## PbCs2Cl6 in No. 225
r²SCAN+rVV10 results
remark: without LO-TO splitting
highest phonon wavenumber at q = 0 (without LO–TO splitting): 273 cm^-1

## TiRb2F6 in No. 186
DFT-r2SCAN results
ωLO,max: 655 cm^-1

## SrWON2 in Pca21
DFT-r2SCAN results
remark: without LO-TO splitting
highest phonon wavenumber at q = 0 (without LO–TO splitting): 1039 cm^-1

## TaFeP in Pnma
PBEsol + SOC results
phonon cutoff energy: 56 meV